Calculated properties

Compound; Symmetry; System; Functional; Result
HfZrN2; P-6m2; -1.6% uniaxial strain along [1-100]; DFT (PBEsol); "density of states within about 0.2 eV of the Fermi level 0.264 states/eV per atom; energy relative to the unstrained cell 4.374 meV/atom; uniaxial stress, positive in tension -7.509 GPa"
hexagonal Pd6Ge2Si; P-62m; -; WC; density of states within about 0.2 eV of the Fermi level 0.260 states/eV per atom
orthorhombic PtAg3; Cmmm; -; revPBE; "density of states within about 0.2 eV of the Fermi level 0.332 states/eV per atom; mean Fermi velocity 8.045 10⁵ m/s"
orthorhombic PbGe7; Pmm2; -; GFN1-xTB (tight binding); "density of states within about 0.2 eV of the Fermi level 0.051 states/eV per atom; shear modulus (Hill average) 27.57 GPa; Young's modulus (Hill average) 72.28 GPa"
hexagonal MoNbS4; P-6m2; -; DFT (PBE); density of states within about 0.2 eV of the Fermi level 0.429 states/eV per atom
fluorite-type Al2Cu; -; P = 20 GPa; r2SCAN meta-GGA; "density of states within about 0.2 eV of the Fermi level 0.250 states/eV per atom; mean Fermi velocity 12.03 10⁵ m/s"
rhombohedral TaMoN2; R-3m; -; DFT (PBE); "density of states within about 0.2 eV of the Fermi level 0.668 states/eV per atom; mean Fermi velocity 5.549 10⁵ m/s"
monoclinic Ag3Cu3Sn2; Pm; -; DFT-LDA; density of states within about 0.2 eV of the Fermi level 0.242 states/eV per atom